Calculated properties

3R-LaCuO$_2$, neutral oxygen monovacancy, 32-atom host supercell, chemical potentials taken from the elemental phases | MACE-MPA-0 (machine-learned potential) | energy of formation: 5.21 eV
molybdenum monophosphide (MoP) in P3m1, neutral interstitial oxygen atom, (0001) biaxial strain ε = +1.2%, 36-atom cell, P-rich limit | PBEsol | energy of formation: -0.03 eV
Li$_6$SbAs in R$\bar{3}$m, neutral arsenic monovacancy, 32-atom host supercell, chemical potentials taken from the elemental phases | LDA | energy of formation: 3.89 eV
NaAlSi in Cmme, neutral Si vacancy, under -1% of biaxial strain in the (110) plane, 24-atom cell, from the pure elements | MACE-MPA-0 (machine-learned potential) (remark: doubtful) | energy of formation: 1.01 eV
LaPt$_2$Si$_2$ in I4/mmm, neutral interstitial carbon atom, 25-atom host supercell, chemical potentials taken from the elemental phases | r2SCAN (remark: doubtful: it includes the strain energy of another functional's geometry) | energy of formation: 0.30 eV
Ti$_2$CN in R$\bar{3}$m, neutral carbon monovacancy, 28-atom host supercell, chemical potentials taken from the elemental phases | MACE-MPA-0 (machine-learned potential) | energy of formation: 1.15 eV
MgNi$_4$S$_8$ in R$\bar{3}$m, neutral sulfur monovacancy (3-fold site), 26-atom host supercell, chemical potentials taken from the elemental phases | PBE | energy of formation: 0.31 eV
VSnSe$_4$ in P2/m, neutral interstitial copper atom, 24-atom host supercell, chemical potentials taken from the elemental phases | PBE+D3(BJ) | energy of formation: -0.26 eV
GeSi3O8 in Cmmm, neutral Li interstitial, 24-atom cell, from the pure elements | rSCAN (remark: doubtful: it includes the strain energy of another functional's geometry) | energy of formation: 3.00 eV
Cu2GaAlSe4 in I-4, neutral Cu vacancy (site 1 of 2), 40-atom cell, from the pure elements | r2SCAN+D3(BJ)-ATM (remark: doubtful: it includes the strain energy of another functional's geometry) | energy of formation: 0.42 eV
Hf$_2$SSe$_2$Te in P3m1, neutral hafnium monovacancy (next to 3 Se and 3 Te), 24-atom host supercell, chemical potentials taken from the elemental phases | PBE+D3(BJ) | energy of formation: 4.75 eV
rock-salt indium(III) nitride in Fm$\bar{3}$m, neutral indium monovacancy, 32-atom simulation cell, In-rich chemical potentials | PBE+D3(BJ) (remark: doubtful: it includes the strain energy of another functional's geometry) | energy of formation: 4.03 eV
Hg$_3$Li in P6$_3$/mmc, neutral lithium on the mercury site, 24-atom simulation cell, Li-rich chemical potentials | PET-MAD-S 1.6 (machine-learned potential) | energy of formation: -0.88 eV
Ba$_2$TiSnO$_6$ in Fm$\bar{3}$m, neutral tin on the titanium site, 40-atom host supercell, chemical potentials taken from the elemental phases | r2SCAN+D3(BJ)-ATM | energy of formation: 4.82 eV
NbW$_2$ in I4/mmm, neutral tungsten on the niobium site, (001) biaxial strain ε = -1.6%, 27-atom cell, Nb-rich limit | PBE | energy of formation: 0.13 eV
SnSSe, neutral Se-on-S antisite (site 2 of 3) in a sheet, 27-atom cell, from the pure elements | PBE (remark: doubtful: it includes the strain energy of another functional's geometry) | energy of formation: 0.09 eV
Ga2Al3As3Sb2 in P1, neutral Al-on-Ga antisite (next to 3 As and 1 Sb), 30-atom cell, from the pure elements | SevenNet-l3i5 (machine-learned potential) | energy of formation: -0.23 eV
TiNiSi$_2$ in P4/mmm, neutral nickel on the silicon site, 32-atom host supercell, chemical potentials taken from the elemental phases | PBE | energy of formation: -0.69 eV
In$_2$PAs in R3m, neutral arsenic monovacancy (site 2 of 2), 32-atom host supercell, chemical potentials taken from the elemental phases | r2SCAN | energy of formation: 2.79 eV
W3MoB8 in P3m1, neutral W vacancy (site 2 of 3), 48-atom cell, from the pure elements | MACE-MPA-0 (machine-learned potential) | energy of formation: 2.68 eV
Zr$_3$Si$_3$N$_8$ in R3, neutral silicon monovacancy, 28-atom host supercell, chemical potentials taken from the elemental phases | PET-OMat-S (machine-learned potential) | energy of formation: 6.26 eV
MoSiC$_2$ in P6$_3$mc, neutral interstitial carbon, 32-atom host supercell, chemical potentials taken from the elemental phases | PET-OMat-S (machine-learned potential) | energy of formation: 1.95 eV
MgZn3O4 in Pm, neutral O vacancy (site 1 of 4), 32-atom cell, from the pure elements | MACE-MPA-0 (machine-learned potential) | energy of formation: 4.64 eV
AuAlC$_2$N$_4$ in C2/m, neutral interstitial aluminum, 24-atom host supercell, chemical potentials taken from the elemental phases | PBE | energy of formation: 1.88 eV